DFT results

r²SCAN with hybrid band edges predicts that an a-Si0.8La0.2O1.16N0.5/GaN gate stack (remark: a learned potential made the glass; this method failed a lab check: barrier for electrons) has a conduction band offset E_c(insulator) − E_c(semiconductor) of 2.637 eV. HSE06 hybrid DFT predicts that CuGaSe2(110)/Ga2AsP(100) [zincblende (110)] (remark: not checked against measurements) has a valence band offset E_v(film) − E_v(substrate) of -0.10 eV and a conduction band offset E_c(film) − E_c(substrate) of -0.50 eV. r2SCAN meta-GGA predicts that Fe3Hf/a-ZrO2 (remark: a learned potential made the glass; this method failed a lab check: effective work function on HfO₂) has an effective work function of 3.881 eV. r²SCAN+rVV10 with HSE06 band edges gives ScPd3(110)/cubic CdS(110) (remark: this method failed a lab check: a barrier's change between two metals on one substrate) a φ_Bn of 0.56 eV and a φ_Bp of 1.55 eV. r²SCAN+rVV10 with HSE06 band edges predicts that Fd-3m ZnGa2O4(100) on P4/nmm BaZrN2(001) has a valence band offset E_v(film) − E_v(substrate) of -3.36 eV and a conduction band offset E_c(film) − E_c(substrate) of -0.93 eV. r²SCAN+rVV10 predicts that Re(0001) on top of BN(110) (zinc blende structure) (remark: this method failed its lab check) has a work of separation W_sep of 2.89 J m-2, an effective work of adhesion min(W_sep, 2γ_metal) of 2.89 J m-2 and a contact angle of 96 °. r²SCAN+rVV10 gives Ni3P(110) grown on Mo2N(001) a work of separation W_sep of 3.31 J m-2, a minimum atom–atom distance between film and substrate of 1.97 Å and a work function of the film minus that of the substrate of 1.13 eV. r2SCAN meta-GGA predicts that a Cr3Si contact to Si(110), with Zr segregated at the interface has an energy per unit interface area of 0.98 J m-2. r²SCAN+rVV10 with HSE06 band edges predicts that NiAl(110) on Sr-ended SrZrO3(101) (orthorhombic perovskite structure) has a φ_Bn of 1.14 eV. r2SCAN meta-GGA gives a Pb contact to GaSb(110) an energy per unit interface area of 0.47 J m-2. r²SCAN+rVV10 with HSE06 band edges predicts that TiN(001) on top of BN(0001) (layered boron nitride structure) has a φ_Bn of 1.49 eV. HSE06 hybrid DFT predicts that Si substituting for Ga at the Au(001)/β-Ga2O3(100) interface (2.83×10¹⁴ cm⁻²) (remark: the Fermi level reaches a band edge; a lone dopant may differ; an idealized interface; the same calculation in r2SCAN failed its lab check on Si and Ge) has an n-type SBH of -0.01 eV and a Φ_Bp of 4.19 eV. r²SCAN+rVV10 with HSE06 band edges predicts that AlB2-type YSi2(11-20)/MoO3(100) (remark: this method failed a lab check: a barrier's change between two metals on one substrate) has a φ_Bn of 0.08 eV and a φ_Bp of 3.12 eV. r2SCAN meta-GGA predicts that a NbCo2Ga contact to GaN(0001) has an energy per unit interface area of 2.51 J m-2. r²SCAN+rVV10 with HSE06 band edges predicts that TiN(001) on top of ZrSiO4(101) (zircon type) has a φ_Bn of 2.31 eV. HSE06 hybrid DFT predicts that TiSi(010)/Si(110), O interstitial at the interface (1.59×10¹⁴ cm⁻²) (remark: a nearly equal site gives another shift; the contact is strongly strained; an idealized interface; the same calculation in r2SCAN failed its lab check) has a dopant segregation energy (interface minus Si bulk) of -0.45 eV, an E_seg (relative to bulk TiSi) of -1.93 eV and a solute partitioning energy from silicon into TiSi of 1.47 eV. r²SCAN with HSE06 band edges gives a Sc3Si5 contact to Si(001), with Te segregated at the interface (remark: this method failed its lab check) a φ_Bn of 0.07 eV and a φ_Bp of 1.05 eV. r²SCAN with HSE06 band edges gives NbPtSi on AlGaN2(0001) (remark: this method failed its lab check) a φ_Bn of 1.50 eV and a φ_Bp of 2.69 eV. r²SCAN+rVV10 with HSE06 band edges predicts that the MoxW1−xTe2 (x = 0.75)/MgAl2Se4 vdW heterojunction has a conduction band offset E_c(top layer) − E_c(bottom layer) of -0.353 eV. r²SCAN+rVV10 predicts that BaSnO3(110) grown on LaScO3(001) has a work of separation W_sep of 3.24 J m-2, a minimum atom–atom distance between film and substrate of 2.03 Å and an interface dipole (ID) of 0.16 eV. r2SCAN meta-GGA predicts that an a-Y0.6Hf0.4O1.7/Ge gate stack (remark: a learned potential made the glass; this method failed its lab check) has an insulator density of 6.639 g/cm³ and an insulator ε_∞ of 3.904. r²SCAN+rVV10 predicts that I4mm Pb2ZrTiO6(110) [perovskite (100)] on I-42d ZnSnAs2(100) has a work of separation W_sep of 1.15 J m-2, a minimum atom–atom distance between film and substrate of 1.98 Å and an interface dipole (ID) of -0.81 eV. r²SCAN+rVV10 predicts that Pmmn Cu3Al(100) on F-43m SiC(110) has a minimum atom–atom distance between film and substrate of 1.98 Å and an interface dipole (ID) of -0.06 eV. r²SCAN+rVV10 with HSE06 band edges predicts that I-42d AgInSe2(101) on I-42d AgInS2(101) (remark: not checked against measurements) has a valence band offset E_v(film) − E_v(substrate) of 0.36 eV and a conduction band offset E_c(film) − E_c(substrate) of -0.21 eV. r²SCAN+rVV10 predicts that CdO(100) grown on hexagonal MoS2(0001) has a work of separation W_sep of 0.53 J m-2, a minimum atom–atom distance between film and substrate of 3.01 Å and an interface dipole (ID) of 0.00 eV. r2SCAN meta-GGA gives crystalline Ti3Mg on amorphous HfO2 with 2 O/nm² between them (remark: a learned potential made the glass) a work function Φ of the detached electrode of 3.838 eV and a rigid work of separation of 3.967 J m-2. r²SCAN+rVV10 with HSE06 band edges gives W(110) on ThO2(110) (fluorite structure) a φ_Bn of 2.15 eV. r²SCAN+rVV10 with HSE06 band edges gives TlBiS2(0001)/RbHoSe2(0001) (remark: 4f levels left out) a valence band offset E_v(film) − E_v(substrate) of 0.85 eV. r2SCAN meta-GGA predicts that a ZrSi contact to CdSe(10-10) has an energy per unit interface area of 0.16 J m-2. r²SCAN+rVV10 gives Rh2P(111) grown on Ca5P3O12F(11-20) (remark: this method failed a lab check: work of separation) a work of separation W_sep of 0.67 J m-2. r²SCAN+rVV10 predicts that Fm-3m NiSi2(110) on Pm-3m RbCaF3(110) (remark: this method failed a lab check: work of separation) has a work of separation W_sep of 0.58 J m-2. r²SCAN with HSE06 band edges gives a ScSi contact to Si(111), with Ca segregated at the interface (remark: this method failed its lab check) a φ_Bn of 0.45 eV and a φ_Bp of 0.67 eV.